Compound; Space group; Case; Method; BEEF-vdW ensemble spread of the Cl* binding energy [eV]
AgMg8Cd7Te16; P-4; (100) surface, slab: large; the study of adsorption in BEEF-vdW (on RPBE's structures); 0.18
Zn2Al; I4/mmm; (109) surface, slab: large; the study of adsorption in BEEF-vdW (on RPBE's structures); 0.18